r2SCAN predicts that Cu4Sn2Sr in I4/mcm has an average partial charge on strontium by Bader partitioning of 1.36 e, an average partial charge on copper by Bader partitioning of -0.23 e and an average partial charge on tin by Bader partitioning of -0.21 e. r2SCAN gives Pd2Ag in I4/mmm a L* value of 83, a CIELAB red-green coordinate a* of 0.00, a CIELAB b* of 6 and a C*_ab of 6. r2SCAN predicts that Al4Ga3InSr2 in P-4m2 has an average Bader volume per Sr atom of 19.8 Å³, an average Bader volume per In atom of 29.6 Å³, an average Bader volume per Ga atom of 29.8 Å³ and an average Bader volume per Al atom of 15.8 Å³. r2SCAN gives ScSnV in P4/nmm (remark: elastically unstable) an elastic constant C11 of 72.1 GPa, an elastic constant C12 of 104 GPa, an elastic constant C13 of 59.0 GPa, an elastic constant C33 of 167 GPa, an elastic constant C44 of 46.0 GPa and an elastic constant C66 of 90.0 GPa. r2SCAN predicts that Au5Ca6P in Immm has a Ca 3d partial density of states at the Fermi level per eV per Ca atom of 0.39, an Au 5d partial density of states at the Fermi level per eV per Au atom of 0.031 and a P 3p partial density of states at the Fermi level per eV per P atom of 0.12. r2SCAN+rVV10 predicts that Na3Pu2SbSe6 in C2/m has a distance between the nearest antimony and selenium atoms of 2.88 Å, a distance between the nearest plutonium and selenium atoms of 2.92 Å and a distance between the nearest sodium and selenium atoms of 2.99 Å. r2SCAN gives PtY2Zn16 in R3m a bulk modulus K of 100 GPa. r2SCAN predicts that strontium pyrotantalate (Sr2Ta2O7) in Fd-3m has a magnitude of e²qQ/h at the Ta site of 266 MHz and a highest nuclear quadrupole resonance frequency of tantalum of 56.9 MHz. r2SCAN+rVV10 gives BaBiLiS3 in P21/m a m_h* (16° from a*) of 0.96 m₀, a b-axis hole effective mass of 1.2 m₀ and a hole effective mass m_h* at 16° from [001] of 3.5 m₀. r2SCAN+rVV10 gives NaNpS4U in Imma an average partial charge on sodium by Bader partitioning of 0.87 e, an average partial charge on uranium by Bader partitioning of 2.12 e, an average partial charge on neptunium by Bader partitioning of 1.92 e and an average partial charge on sulfur by Bader partitioning of -1.23 e. r2SCAN gives CInTi3 in Cmcm a σ_abs/V for a small spherical nanoparticle in water at λ = 400–700 nm of 15 μm²/μm³ and a σ_abs/V for a small spherical nanoparticle in water at λ = 700–1350 nm of 5.4 μm²/μm³. r2SCAN gives CuNi4W in C2/m a volume of 11.4 Å³/atom. r2SCAN+rVV10 shifted to the HSE06 gap predicts that Cs2I4Po in I4/mmm has a zero-frequency electronic refractive index of 2.08, an ε_inf of 4.32, a real refractive index (589 nm) of 2.24, a long-wavelength birefringence of 0.466, a birefringence at 589 nm of 0.621 and a photon energy hν at the 1 per micron onset of direct absorption of 3.40 eV. r2SCAN gives CaMg2O8P2 in P-3 an E_above_hull of 26 meV per atom, a cohesive energy per atom of 5.62 eV per atom and a D_calc of 2.66 g/cc. r2SCAN predicts that AuGaTiZn in Pmmm has a bulk modulus K of 132 GPa. r2SCAN+rVV10 gives Ac3HfK3S8 in R-3m an average partial charge on potassium by Bader partitioning of 0.82 e, an average partial charge on actinium by Bader partitioning of 2.06 e, an average partial charge on hafnium by Bader partitioning of 2.29 e and an average partial charge on sulfur by Bader partitioning of -1.37 e. r2SCAN gives C2SbSiTi4 in P-6m2 a distance between the nearest titanium and carbon atoms of 2.13 Å, a distance between the nearest titanium and silicon atoms of 2.69 Å and a distance between the nearest titanium and antimony atoms of 2.88 Å. r2SCAN gives Na3AlF6 in Immm a distance between the nearest aluminum and fluorine atoms of 1.80 Å and a distance between the nearest sodium and fluorine atoms of 2.15 Å. r2SCAN+SOC predicts that Cs2Rb3ReO6 in C2/m has a spin-orbit-induced spin splitting in the valence band of 0.00 meV, a valence-band spin-splitting coefficient α of 0.00 eV Å, a spin-splitting energy ΔE (CB) of 0.00 meV and a coefficient α of the linear-in-k spin splitting in the conduction band of 0.00 eV Å. r2SCAN predicts that Br4Li2Mg in Cmmm has a main component V_zz of the EFG tensor at Li of 0.00 ×10²¹ V/m², a main component V_zz of the EFG tensor at Mg of 0.126 ×10²¹ V/m², a Mg quadrupolar asymmetry parameter η_Q of 0.16, a magnitude of e²qQ/h at the Mg site of 0.607 MHz and a highest nuclear quadrupole resonance frequency of magnesium of 0.181 MHz. r2SCAN predicts that MoNi3Te4 in P-43m has a volume of 23.7 Å³/atom. r2SCAN gives Ac2LiO6Ru in C2/m an electron band mass of 1.80 m₀. r2SCAN gives K2N4O12Pd in P21/c an average partial charge on potassium by Bader partitioning of 0.91 e, an average partial charge on palladium by Bader partitioning of 1.02 e, an average partial charge on nitrogen by Bader partitioning of 0.89 e and an average partial charge on oxygen by Bader partitioning of -0.53 e. r2SCAN gives Ba2P3Pd7Zn in I-4m2 a n(P 3p) per atom summed over filled states of 3.9 and an occupied P 3p band centre relative to E_F of -3.35 eV. r2SCAN+rVV10 predicts that S2SmTl in R-3m has an electron eff. mass (ab plane) of 0.59 m₀ and an electron effective mass along the c axis of 9.0 m₀. r2SCAN predicts that Ba2Ir3O12Ru in Cm has an average partial charge on barium by Bader partitioning of 1.68 e, an average partial charge on ruthenium by Bader partitioning of 2.18 e, an average partial charge on iridium by Bader partitioning of 2.10 e and an average partial charge on oxygen by Bader partitioning of -0.99 e. r2SCAN predicts that Au8Mg3 in C2/m has a density of states at the Fermi energy of 0.26 per eV per atom. r2SCAN+U gives F8Ni3Tl2 in C2/m an in-plane hole effective mass of 5.0 m₀, a hole DOS effective mass of 2.8 m₀, a 300 K effective density of valence-band states N_V of 1.2e+20 cm⁻³, a spacing between the uppermost valence band and the next one of like spin of 0.30 eV and an absolute energy difference between the majority- and minority-spin VBMs of 0.09 eV. r2SCAN+rVV10 shifted to the HSE06 gap predicts that AsHHgSi in P3m1 has a calculated absorption edge offset above E_g of 0.55 eV, a photon energy hν at the 10 per micron onset of direct absorption of 2.46 eV, an absorption coefficient at 589 nm from direct transitions of 0.00 per μm and a η_max of an ideal 0.5 μm thick solar cell (direct transitions only) of 10.7 %. r2SCAN gives AlMo4O16Rb5 in P1 a main component V_zz of the EFG tensor at Al of -1.53 ×10²¹ V/m², an Al quadrupolar asymmetry parameter η_Q of 0.23, a magnitude of e²qQ/h at the Al site of 5.41 MHz and a highest nuclear quadrupole resonance frequency of aluminum of 1.61 MHz. r2SCAN gives CuIrScTi in F-43m an average Bader volume per Sc atom of 9.8 Å³, an average Bader volume per Ti atom of 10.3 Å³, an average Bader volume per Ir atom of 26.4 Å³ and an average Bader volume per Cu atom of 16.0 Å³. r2SCAN gives B10IrLa2 in Pbam a n(La 5d) per atom summed over filled states of 1.7, an occupied La 5d band centre relative to E_F of -4.31 eV, a n(La 4f) per atom summed over filled states of 0.2, an occupied La 4f band centre relative to E_F of -2.69 eV, a n(Ir 5d) per atom summed over filled states of 7.6 and an occupied Ir 5d band centre relative to E_F of -3.83 eV.